DFT results

Compound; Symmetry; System; Functional; Result
ScTi2N2; Immm; -; r2SCAN meta-GGA; phonon-limited resistivity at 300 K along the best direction in r2SCAN, with any correction for spin-orbit coupling 23.51 μΩ cm
Ti4Co7Ge6; Im-3m; -; r2SCAN meta-GGA; "density 7.83 g/cm³; energy above competing phases 30 meV/atom; cohesive energy 4.84 eV/atom; states at Fermi level 0.49 per eV per atom"
CdZn4O5(010) surface; Cmc21; -; r2SCAN meta-GGA; surface energy 1.04 J/m2
InGaN2; Pmc21; -; MPB, on r2SCAN with the gap of HSE06; least pitch of two waveguides at 1550 nm 1668 nm
pseudobrookite cobalt dititanate; -; compare: mixture; LDA against the same mixture relaxed again; energy in LDA above the mixture of its competing phases 24 meV per atom
Ce3Th4O14; C2/m; -; HSE06, with a core hole and no reference; mean O 1s binding energy with a core hole in HSE06 525.93 eV
Mn4Sb2O9; P-3c1; -; r2SCAN meta-GGA; formation energy -1.78 eV/atom
antiperovskite Ce3AlN(221) surface; -; -; r2SCAN meta-GGA; work function 2.90 eV